The reaction O-Cr(acac)2* + H2O → O-Cr(OH)(acac)* + Hacac (co-reactant's ligand exchange; following O-H* + Cr(acac)3 → O-Cr(acac)2* + Hacac; the grafted Cr is bonded to one O and one OH of the surface) on α-cristobalite SiO2(101) surface with a single-silanol density of 4.9 nm⁻² (cell cross-section 1.63 nm² parallel to the surface) was studied in transition-state theory on HSE06-D3(BJ)//r2SCAN+rVV10 (remark: r2SCAN+rVV10 missed its lab check on barriers; a lower path may exist; the products lie above the transition state; the saddle may be that of another motion), where its log10 of the rate of crossing the barrier in s⁻¹ (from the gas at 1 Torr, per free site, 100 °C) equals -3.9, its log10 of the rate of crossing the barrier in s⁻¹ (from the gas at 1 Torr, per free site, 200 °C) equals -2.8, its log10 of the rate of crossing the barrier in s⁻¹ (from the gas at 1 Torr, per free site, 300 °C) equals -2.0, its log10 of the rate of crossing the barrier in s⁻¹ (from the gas at 1 Torr, per free site, 400 °C) equals -1.5, its log10 of the rate constant of crossing the barrier in s⁻¹ (from the adsorbed state, 100 °C) equals -2.8 and its log10 of the rate constant of crossing the barrier in s⁻¹ (from the adsorbed state, 200 °C) equals 0.4.